Computed values

Si₇C, two-dimensional structure
functional: GFN1-xTB (tight binding)
remark: doubtful: the cell and its end members may not have kept one structure
formation energy with respect to pure C and Si sheets of the same structure: 124.2 meV per atom